First-principles data

a shorted capacitor of polar (Pca21) Hf0.5Zr0.5O2 (001) between Mo(110) electrodes, 8 cation planes thick, ordered alloy, bcc Mo strained to fit the film, abrupt single-domain model, polarization counted from cubic fluorite, with W in place of all the outermost cations and 1 O added for each outermost cation at its top interface, polarized toward the top interface
functional: LDA on r2SCAN+rVV10 geometries
remark: not checked against measurements
shift of the top interface's electron barrier from the stoichiometric interface's: 0.06 eV

(001)-oriented polar orthorhombic ZrO2 (space group Pca2_1) between short-circuited (110)-oriented molybdenum electrodes, 8 cation planes thick, bcc Mo strained to fit the film, abrupt single-domain model, polarization counted from cubic fluorite, with 1/2 O added and 1/2 H added for each outermost cation at its top interface, polarized away from the top interface
functional: PBEsol on r2SCAN+rVV10 geometries
remark: not checked against measurements
shift of the top interface's electron barrier from the stoichiometric interface's: -0.16 eV

a shorted capacitor of polar (Pca21) Hf0.5Zr0.5O2 (111) between Pt(111) electrodes, 6 cation planes thick, ordered alloy, fcc Pt strained to fit the film, abrupt single-domain model, polarization counted from cubic fluorite, with Y in place of all the outermost cations and 1/2 O removed for each outermost cation at its top interface, polarized away from the top interface
functional: r2SCAN+rVV10
remark: not checked against measurements; an electrode reconstructed in the reference capacitor
shift of the top interface's electron barrier from the stoichiometric interface's: 0.98 eV

a shorted capacitor of polar (Pca21) HfO2 (001) between W(110) electrodes, 8 cation planes thick, bcc W strained to fit the film, abrupt single-domain model, polarization counted from cubic fluorite, with 1/2 H added for each outermost cation at its top interface, polarized away from the top interface
functional: TASK on r2SCAN+rVV10 geometries
remark: not checked against measurements
shift of the top interface's electron barrier from the stoichiometric interface's: 0.17 eV

short-circuited Ru(0001)/wurtzite AlN(0001)/Ru(0001) capacitor, 8 cation planes thick, hcp Ru strained to fit the film, abrupt single-domain model, with 1/3 N removed for each outermost cation at its top interface, polarized toward the top interface
functional: PBEsol on r2SCAN+rVV10 geometries
remark: not checked against measurements; a band edge may be pinned at the Fermi level; sensitive to the k-mesh in the reference capacitor
shift of the top interface's electron barrier from the stoichiometric interface's: -2.53 eV

a shorted capacitor of tetragonal (P4mm) BaTiO3 (001) between Pt(001) electrodes, 17 cation planes thick, ending in BaO, fcc Pt strained to fit the film, abrupt single-domain model, with Pb in place of all the outermost cations at its top interface, polarized away from the top interface
functional: TASK on r2SCAN+rVV10 geometries
remark: not checked against measurements
shift of the top interface's electron barrier from the stoichiometric interface's: 0.27 eV

(001)-oriented polar orthorhombic HfO2 (space group Pca2_1) between short-circuited (110)-oriented molybdenum electrodes, 8-cation-layer film, bcc Mo coherently strained to the film, atomically sharp interfaces, monodomain, polarization referenced to cubic fluorite, top interface: −1/2 O and +1/2 N per outermost cation, polarization toward the top interface
functional: PBEsol on r2SCAN+rVV10 geometries
remark: not checked against measurements
shift of the top interface's electron barrier from the stoichiometric interface's: -0.77 eV

(001)-oriented polar orthorhombic Hf0.5Zr0.5O2 (space group Pca2_1) between short-circuited (110)-oriented tungsten electrodes, 8 cation planes thick, ordered alloy, bcc W strained to fit the film, abrupt single-domain model, polarization counted from cubic fluorite, with Ti in place of all the outermost cations at its top interface, polarized toward the top interface
functional: r2SCAN+rVV10
remark: not checked against measurements
shift of the top interface's electron barrier from the stoichiometric interface's: 0.13 eV